Calculated properties

NbSi2 [P6_222, No. 180], hydrogen diffusing interstitially, at the highest saddle for diffusion along [001], H next to 2 Si and 1 Nb
functional: r2SCAN
vibrational energy ħω of H in the fixed host (lower of two modes across the path): 169 meV
vibrational energy ħω of H in the fixed host (higher of two modes across the path): 209 meV